Simulation summary

one-shot HSE06 on r2SCAN+rVV10 orbitals and geometries run on freestanding (101)-oriented tetragonal Hf0.5Zr0.5O2 (P42/nmc) thin film with a thickness of 6 cation layers, indexed on a 3.6 × 3.6 × 5.2 Å cell, Hf and Zr in alternate planes, bare, 1 Mg for Hf and 1 O vacancy per 45 Å² cell, dopants in the outermost cation layer (remark: not checked against measurements; the doped film is only metastable) finished: Mg solution energy with rocksalt MgO as source and monoclinic HfO2 as sink = -0.111 eV per Mg